crystal, symmetry, experiment, theory, remark, formation energy per atom [eV per atom]
LiSrBO3, P21/c, -, r2SCAN, -, -2.86
Ca2PtO4, Pbam, -, r2SCAN+rVV10, -, -2.26
NiCuSb2, P-3m1, -, PBEsol, -, -0.18
TaNbRh6Co6Al2, Imm2, -, SOGGA11, doubtful: it includes the strain energy of another functional's geometry, -0.33
ScGeTaO6, P42nm, -, r2SCAN+D3(BJ), -, -2.91
η-AuSn4, Ccce, "AuSn4 (η, Aea2): formation enthalpy -38.7 kJ/mol (273 K)", vdW-DF-C09, doubtful: it includes the strain energy of another functional's geometry, -0.10
Ca3PdAl3Ge2, P-62m, -, r2SCAN+SOC, doubtful: it includes the strain energy of another functional's geometry, -0.70
BaSr2Fe2PbO9, P-3m1, -, r2SCAN, -, -2.11
MnCo5Ni4, Pmmm, -, r2SCAN, doubtful, 0.00
Mg2STe, I-42d, -, PBEsol, -, -1.09
Ga6P2As3Sb, Cm, -, MACE-MPA-0 (machine-learned potential), -, -0.33
La8P4Se3, C2/m, -, HSE06, -, -1.89
AuSbTe, C2/c, -, r2SCAN+rVV10+SOC, doubtful: it includes the strain energy of another functional's geometry, -0.10
Sr8Mg, I4/mmm, -, r2SCAN, -, 0.03
Sr3Zn3Cd2InGa6, C2, -, PET-MAD-S 1.6 (machine-learned potential), -, -0.42
RuPd3Ge4, Pm, -, LDA, doubtful: it includes the strain energy of another functional's geometry, -0.46
Li2Ga2SeS3, C2, -, r2SCAN, -, -1.17
Cu4La3SbO4S2Se2, I4mm, -, HSE06, -, -1.87
Fe3Co2PtNi6, Pm, -, r2SCAN, -, -0.09
YInBi2, P4/mmm, -, LDA, doubtful: it includes the strain energy of another functional's geometry, -0.45
ScSbTe, Pnma, -, BEEF-vdW, doubtful: it includes the strain energy of another functional's geometry, -0.80
Y3NiZn2Al3, P-62m, -, PBEsol, -, -0.55
ordered Hf0.5Zr0.5Si2, P-1, -, vdW-DF2, -, -0.29
ordered LiSi1.5Ge0.5As3, P1, -, PET-MAD-S 1.6 (machine-learned potential), -, -0.25